rhombohedral InSbSTe₂ (R3m), sheet, 2 layers
functional: PBEsol+D3(BJ)
energy of cleavage: 0.65 J/m²

tetragonal Nb₅CN₄ (I4/m), neutral v_{Nb} (next to 1 C and 5 N), 30-atom cell, from the pure elements
functional: PET-OMAD-S (machine-learned potential)
defect formation energy: 1.38 eV

vysotskite (PdS) (P42/m), neutral Pd vacancy (site 1 of 3), 32-atom cell
functional: PBE
average outward breathing displacement of the defect's nearest neighbours: 0.017 Å
greatest distance moved by any host atom: 0.110 Å

pyrite-type platinum diantimonide, Sn_{Sb}, 1 in 16
functional: PBE
density of states within about 0.4 eV of the Fermi energy: 0.265 states/eV per atom